Computed values

With DFT (LDA), we obtain for the (10$\bar{1}$0) face of rhombohedral MoRe intermetallic (space group R$\bar{3}$m) (6.4 Å thick) a density of states within about 0.2 eV of the Fermi level of 1.175 states/eV per atom.
With DFT-PBE, we obtain for the (11-20) surface of AuAg6 (space group R-3) (11.4 Å film) a density of states within about 0.2 eV of the Fermi level of 0.284 states/eV per atom.
Calculations on the (010) face of monoclinic platinum palladium silicide (PtPdSi$_{2}$) (space group P2$_{1}$/m) (3.6 Å thick) with rev-vdW-DF2 yield a density of states within about 0.2 eV of the Fermi level of 0.617 states/eV per atom.
With DFT (LDA), we obtain for a (001) film of W (about 14 Å thick, with Au for the outermost W) a density of states within about 0.2 eV of the Fermi level of 0.695 states/eV per atom.
Calculations on AuCd-type IrMo (001) (19.2 Å thick) with DFT-r2SCAN yield a density of states within about 0.2 eV of the Fermi level of 0.770 states/eV per atom.
Calculations on a nanosheet of rhombohedral TaSTe (space group R3m) (number of layers: 2) with LDA (VWN) yield a density of states within about 0.2 eV of the Fermi level of 0.760 states/eV per atom.
With DFT-PBEsol, we obtain for hexagonal Co$_{2}$PBr (space group P$\bar{6}$m2) a density of states within about 0.2 eV of the Fermi level of 0.510 states/eV per atom and a mean Fermi velocity of 2.113 10⁵ m/s.
With DFT-PBEsol, we obtain for orthorhombic RuAsN (100) (space group Pmn2$_{1}$) (7.1 Å thick) a density of states within about 0.2 eV of the Fermi level of 0.550 states/eV per atom.
With DFT-PBE, we obtain for a (10$\bar{1}$0) surface slab of palladium telluride (PdTe$_{2}$) (thickness ≈ 11 Å, Se substituted for the outermost Te) a density of states within about 0.2 eV of the Fermi level of 0.520 states/eV per atom.
With SCAN, we obtain for a (0001) surface slab of Cu (thickness ≈ 13 Å, Ir substituted for the outermost Cu) a density of states within about 0.2 eV of the Fermi level of 0.697 states/eV per atom.
Calculations on vulcanite (CuTe) with revPBE+D3(BJ) yield a density of states within about 0.2 eV of the Fermi level of 0.356 states/eV per atom and a mean Fermi velocity of 6.934 10⁵ m/s.
Calculations on Mg2Ag (space group I4/mmm) with WC yield a density of states within about 0.2 eV of the Fermi level of 0.264 states/eV per atom and a mean Fermi velocity of 11.74 10⁵ m/s.
Calculations on the (11-20) surface of PbGeCSi (space group R3m) (5.7 Å film) with DFT-PBEsol yield a density of states within about 0.2 eV of the Fermi level of 0.547 states/eV per atom.
With DFT (LDA), we obtain for a nanosheet of monoclinic tin niobium sulfide (SnNb$_{2}$S$_{6}$) (space group C2/m) (number of layers: 2) a density of states within about 0.2 eV of the Fermi level of 0.257 states/eV per atom.
With PBE+SOC, we obtain for 4H-Ag (0001) (16.3 Å thick) a density of states within about 0.2 eV of the Fermi level of 0.290 states/eV per atom.
Calculations on the (010) face of monoclinic rhodium silicide (RhSi) (space group P2$_{1}$/c) (6.9 Å thick) with DFT-PBE yield a density of states within about 0.2 eV of the Fermi level of 0.336 states/eV per atom.